First-principles data

We ran DFT (r2SCAN) on monoclinic P21/c ZrO$_2$ co-doped with Al (12.5%) and Ta (12.5%) on the cation sublattice (no applied stress, one SQS realization with cell contents Zr$_{24}$Al$_4$Ta$_4$O$_{64}$) (remark: not checked against measurements) and found that its mean optical permittivity is 4.78. We ran r2SCAN ΔSCF on r2SCAN+rVV10 geometries on an O atom (in Cl3H2HfO3Ti; bonded to H, Hf and Ti) of the adsorbed product of the step Hf-O-H* + TiCl4 → Hf-O-TiCl3* + HCl (earlier: HfCl4 binds at O-H and loses Cl as HCl, then H2O replaces the grafted group's Cl with OH, releasing HCl (three times)) on OH-terminated α-cristobalite SiO$_2$(101) bearing 4.9 single Si–OH groups per square nanometer (surface concentration Γ = 0.61 nm⁻²) (remark: not checked against measurements; the product may have lower forms) and found that its core-level O 1s binding-energy shift (relative to O bonded to 2 H in gaseous H2O) is -1.65 eV, its initial-state part of the O 1s shift (relative to O bonded to 2 H in gaseous H2O) is 1.14 eV and its final-state (screening) part of the O 1s shift (relative to O bonded to 2 H in gaseous H2O) is -2.79 eV. When the O-site N dopant in amorphous InGaZnO (In/Ga/Zn = 2/2/1) (O site, originally CN = 3 with r(O–Ga) = 1.83, 1.99 Å and r(O–In) = 2.14 Å, E$_C$ − E$_F$ = 0, w.r.t. ½N$_2$ and ½O$_2$) is calculated with HSE06 (relaxed in HSE06) (remark: a learned potential made the glass; not checked against measurements, and a related check on crystals missed; one site in one model), the formation energy (charge +1) is 5.82 eV, the formation energy (charge 0) is 4.52 eV and the formation energy (charge -1) is 3.89 eV. We ran rev-vdW-DF2 on the decomposition of adsorbed SiCl$_2$OC(CH$_3$)(CHC(CH$_3$)(O)) to adsorbed acetylacetonate and adsorbed SiCl$_2$ on the silicon-terminated (111) surface of CoSi$_2$ (acac: acetylacetonate) (remark: this method missed its lab check) and found that its activation barrier from the adsorbed reactant is 0.63 eV.